* GaN (gallium mononitride) (P6₃mc), ordered alloy formed by replacing 1 out of every 8 Ga atoms with Al, wurtzite, charge-neutral Ga₇AlN₈ supercell, space group P3m1: DFT (r2SCAN) (remark: good to about 1 Å³) volume difference from the pure host crystal per aluminum atom -2.1 Å^3